First-principles data

With PET-OMAD-S (machine-learned potential), we obtain for RbKCd2As2 (P-3m1) (lattice parameters set to RbKCd2P2 values) (remark: without LO-TO splitting) a highest zone-center phonon frequency of 233 cm⁻¹.

Calculations on HgZn3SeTe3 (R3m) with GGA-PBEsol (remark: without LO-TO splitting) yield a highest zone-center phonon frequency of 216 cm⁻¹.

With GGA-PBEsol, we obtain for Mg3GeN (Pm-3m) (remark: without LO-TO splitting) a highest zone-center phonon frequency of 523 cm⁻¹.

With HSE06, we obtain for ordered Hf0.5Ti0.5Ru (Fm-3m) ((001)-plane biaxial strain: +1.2%) (remark: without LO-TO splitting) a highest zone-center phonon frequency of 236 cm⁻¹.